First-principles data

We ran DFT-PBEsol on Ba6PdAu2Ag in R3, no. 146 and found that its a is 7.983 Å and its unit-cell parameter c is 21.58 Å.

We ran DFT-PBEsol on SnGe7SeTe7 in P1 and found that its a is 4.168 Å, its lattice constant b is 7.389 Å and its unit-cell parameter c is 14.45 Å.